Simulation summary

When V_Si close to the interface between nitrided SiO₂ and the polar faces of 4H-SiC (5.8 Å into the 4H-SiC from interface 1, the Si face, (0001), of 4H-SiC against nitrided SiO2, at a site bonded to 4 C) is calculated with hybrid DFT (HSE06) (remark: one site in one model; the defect moves or rebonds away from this site; includes a wider rearrangement of the stack; this method missed its lab check), the fixed-geometry +2 → +1 level above the valence-band edge of 4H-SiC is 1.70 eV, the energy gained by relaxing the defect in charge state +1 from the geometry of charge state +2 is 0.35 eV, the fixed-geometry +1 → +2 level above the valence-band edge of 4H-SiC is 0.99 eV, the energy gained by relaxing the defect in charge state +2 from the geometry of charge state +1 is 0.35 eV and the ΔQ = (Σ mi ΔR_i²)^½ between charge states +2 and +1 is 0.8 amu^½ Å.